compound  system  functional  computed lowest direct bandgap [eV]
α-ThCl4  (001) facet, film thickness 12.8 Å  HSE06  5.575